First-principles data

According to HSE06 with spin–orbit coupling, electrons in SnP2Se3S3 [R3] has a Seebeck coefficient at 900 K (doping 1e+18 per cm³) of -624 μV/K, a Seebeck coefficient at 900 K (doping 1e+19 per cm³) of -429 μV/K, a Seebeck coefficient at 900 K (doping 1e+20 per cm³) of -253 μV/K and a Seebeck coefficient at 900 K (doping 1e+21 per cm³) of -112 μV/K.